Calculated properties

single WS₂ sheet on a polar monolayer Ga₂S₃ substrate of the α-In₂Se₃ structure type, 2×2 on √3×√3 cells, rotated by 30°, the polar layer strained to fit, the polar layer's dipole towards WS2, which lies on its fourfold side
functional: rev-vdW-DF2 with spin-orbit coupling
remark: not checked against measurements
valence band offset (WS2's edge minus the polar layer's): -0.007 eV
valence band edge of WS2 relative to the vacuum below the polar layer: -7.035 eV
conduction band offset (WS2's edge minus the polar layer's): -0.025 eV
conduction band edge of WS2 relative to the vacuum below the polar layer: -5.437 eV